Simulation summary

PBEsol run on ordered In0.25Ga0.75P0.5Sb0.5 (P3m1, no. 156), +3% biaxial strain in the (0001) plane, other dimensions held finished: density of states within about 0.2 eV of the Fermi level = 0.054 states/eV per atom, energy relative to the unstrained cell = 19.78 meV/atom, mean in-plane stress, positive in tension = 3.847 GPa
PET-OMat-S (machine-learned potential) run on Ag2LiSi (Fm-3m, no. 225), on the lattice of LiCu2Si (remark: without LO-TO splitting) finished: top optical phonon = 496 cm⁻¹
PBEsol run on AgCu5 (P4/mmm, no. 123), +1.5% uniaxial strain along [110] finished: density of states within about 0.2 eV of the Fermi level = 0.302 states/eV per atom, energy relative to the unstrained cell = 0.839 meV/atom, uniaxial stress, positive in tension = 1.196 GPa
PET-MAD-S 1.6 (machine-learned potential) run on BaF6Pb2 (Immm, no. 71) finished: energy of formation = -3.13 eV per atom
rVV10 run on gray arsenic, -1% uniaxial strain along [11-20] finished: lowest optical phonon at the zone centre (negative if imaginary) = 182.1 cm⁻¹
r2SCAN run on MgSe3Zn2 (I-4m2, no. 119), -3% biaxial strain in the (001) plane finished: volume = 23.2 Å³ per atom
r2SCAN run on wurtzite zinc(II) selenide (P63mc, no. 186), +1.8% shear strain between [11-20] and [1-100] finished: energy relative to the unstrained cell = 0.710 meV/atom, shear stress = 0.544 GPa
r2SCAN+SOC run on GaIn2P3Y6 (C2/m, no. 12) finished: calculated band gap = 0.00 eV